Computed values

crystal, case, method, remark, result
clean GaN(101̄0) surface, "ordered monolayer of the phosphonic acid C2H7O3P (R-PO(OH)2 → RPO3H* + H*, R = ethyl, H* on a surface anion), coverage 4.06 molecules nm⁻², 2 per surface cell", BEEF-vdW on rev-vdW-DF2 geometries, "not checked against measurements; protons moved, so the layer isn't quite the equation's product", SAM formation energy per molecule vs the unfunctionalized surface and gas-phase precursor (negative if exothermic) -4.03 eV
clean NiAl(110) surface, "ordered monolayer of the thiol C11H24OS (R-SH → RS* + ½ H2, R = 11-hydroxyundecyl), coverage 3.46 molecules nm⁻², 2 per surface cell", rev-vdW-DF2, not checked against measurements, SAM formation energy per molecule vs the unfunctionalized surface and gas-phase precursor (negative if exothermic) -2.05 eV; area-normalized reaction energy with respect to the uncoated substrate and the vapor (negative values favorable) -7.1 eV/nm²; bare-substrate work function 4.89 eV